Simulation summary

1. α-In₂Se₃-type Ga₂O₃ monolayer, six-coordinated metals, centred central anion, AbCaB sequence, ferroelectric-phase cell: LDA (remark: not checked against measurements) ΔE_tot w.r.t. the polar polymorph 73.75 meV per 5-atom cell
2. hydroxylated rutile SnO₂(110) with 4.7 terminal and 4.7 bridging OH groups per nm², reaction O-H* + SiH3(NiPr2) → O-SiH3* + HNiPr2 (first ligand exchange), A = 1.29 nm² per surface cell: HSE06-D3(BJ)//r²SCAN+rVV10 (remark: not checked against measurements; sensitive to the slab's thickness) E_ads before reaction (negative = bound) -0.66 eV
3. intermediate in the aqueous cleavage of the Si-O bond of Si(OH)3-OSO2OH (a cluster model of SiO2 in sulfuric acid) by H2PO4⁻, 3 further explicit waters, etchant at 1 mol/L, associative path; at this point: adduct: ωB97M-V/SMD//B3LYP-D4 Si-O Wiberg bond order (bond to the leaving group) 0.50, intrinsic atomic orbital partial charge on the central silicon atom 1.87 e, IAO charge on the leaving O -0.96 e
4. reaction Mo((CH3)3CN)2(N(CH3)2)* → Mo((CH3)3CN)2* + N(CH3)2* on Mo/Si-terminated tetragonal MoSi2(110): harmonic transition-state theory on r²SCAN+rVV10//rev-vdW-DF2 (remark: the same calculation in rev-vdW-DF2 missed its lab check on barriers) log10 of the forward rate constant in s⁻¹ at 200 °C 8.0, log10 of the forward rate constant in s⁻¹ at 300 °C 8.9, log10 of the forward rate constant in s⁻¹ at 400 °C 9.6, log10 of the site-normalized backward rate constant in s⁻¹ at unit coverages, 300 °C 6.1
5. gaseous V(CH3CH(CH3)O)Cl3: ωB97M-V//ωB97X-D3(BJ) multiplicity of the most stable spin state 2
6. ZrB₂ in P6/mmm, No. 191, migration of the F interstitial, slowest axis ∥ [001]: r²SCAN+rVV10 + harmonic transition-state theory on rescaled r²SCAN geometries and vibrations (remark: not checked against measurements; most of the impurity would be trapped at vacancies, so a measured diffusivity would be lower) log₁₀[D(100 °C)/(m² s⁻¹)] -26.6, log₁₀[D(400 °C)/(m² s⁻¹)] -17.1, log₁₀[D(800 °C)/(m² s⁻¹)] -12.8, Arrhenius activation energy E_a of diffusion at 400 °C 1.57 eV, common logarithm of the diffusion frequency factor D₀ in m²/s at 400 °C -5.3
7. NbAl₃ in I4/mmm, No. 139, N bound to the Nb vacancy: PBEsol on rescaled r²SCAN geometries (remark: not checked against measurements) log10 of the vacancy concentration per host atom required to trap 50% of the N at 100 °C -17.0, log10 of the vacancy concentration per host atom required to trap 50% of the N at 400 °C -9.7, log10 of the vacancy concentration per host atom required to trap 50% of the N at 800 °C -6.4
8. amorphous In-Ga-Zn oxide (In:Ga:Zn = 3:1:1), O atom (bonded to 1 In, 1 Ga and 2 Zn; 2.49 Å from the defect) at an O vacancy holding one H (charge +1; as H on metal; the missing O was bonded to 3 In; nearest metals In at 2.0 Å, In at 2.1 Å, In at 2.3 Å, Zn at 2.8 Å and Ga at 3.3 Å): LAK on r²SCAN geometries (remark: such values missed their lab check; a learned potential made the glass; includes a lasting rearrangement of the glass) ¹⁷O C_Q 2.49 MHz